Simulation summary

## Y6InGa2P3 (C2/m)
DFT-PBEsol results
longitudinal wave velocity of the polycrystalline aggregate: 4.832 km/s
shear sound speed (polycrystalline): 2.716 km/s
Debye characteristic temperature from elastic data: 311.9 K

## SrCaO2 (P-4m2)
MS-B86bl results
enthalpy of mixing ΔH_mix from the F-43m end members CaO and SrO: 11.70 meV/atom

## ScAsO4 (Pbcn)
DFT (r2SCAN) results
remark: doubtful: two programs disagree under PBEsol
calculated bandgap energy: 4.21 eV

## NiAs-type ScTe (P63/mmc), under uniaxial strain of +2% in the [1-100] direction
PET-MAD-S 1.6 (machine-learned potential) results
lowest optical phonon frequency at Γ (imaginary shown as negative): 117.3 cm^-1

## Cs3Au3P2 (R-3m), [11-20] axis strained by +2.25%, remaining dimensions unchanged
MACE-MPA-0 (machine-learned potential) results
strain energy per atom: -0.118 meV/atom
σ (uniaxial, tension positive): 0.011 GPa

## SiC (P-6m2), [0001] axis strained by -3%, remaining dimensions unchanged
evGW0@r²SCAN results
calculated min. direct gap: 2.732 eV
lab value: unstrained SiC (cubic, F-43m): smallest direct gap 6.0 eV (300 K)

## Ba2AgAs (R-3m)
DFT (r2SCAN) results
atomic volume: 40.0 Å³ per atom

## Cs2SnH6 (P-3m1)
MACE-MPA-0 (machine-learned potential) results
atomic volume: 19.7 Å³ per atom

## hcp Ga
BEEF-vdW results
ab-plane ρ × λ: 6.364 10⁻¹⁶ Ω m²
c-axis resistivity scaling figure of merit (ρ0λ): 5.532 10⁻¹⁶ Ω m²

## Ba2SnO4 (Fddd)
hybrid DFT (HSE06) results
bulk modulus: 66 GPa

## GaAl3PNAs2 (Cm)
HSE12 results
enthalpy of mixing ΔH_mix from the Cmm2 end members GaAl3N2As2 and GaAl3P2As2: 27.08 meV/atom

## SrSn4SeS4 (Imm2)
DFT-PBEsol results
atomic volume: 25.0 Å³ per atom

## W3VCN (Imm2), -1.5% biaxial strain in the (010) plane
hybrid DFT (HSE06) results
calculated bandgap energy: 0.00 eV

## ScAuO2 (R-3m)
DFT-PBEsol results
formation energy: -2.28 eV/atom

## Li3NbS3Te (R3m), +2% biaxial strain parallel to (0001)
hybrid DFT (HSE06) results
calculated bandgap energy: 3.12 eV

## KLiCdS2 (P3m1)
DFT (LDA) results
hole effective mass mh* harmonically averaged over directions: 0.583 m0